PBEsol run on CoSi₂ (Fm3̄m, No. 225), random substitution of silicon by aluminum, concentration 4% on the silicon sublattice, 2.9 per 100 sites overall finished: minimum Al–Al nearest-neighbor distance = 2.68 Å, smallest separation between any aluminum atom and its nearest cobalt neighbour = 2.35 Å, smallest separation between any aluminum atom and its nearest silicon neighbour = 2.64 Å, minimum Co–Co nearest-neighbor distance = 3.61 Å, smallest separation between any cobalt atom and its nearest silicon neighbour = 2.26 Å, minimum Si–Si nearest-neighbor distance = 2.61 Å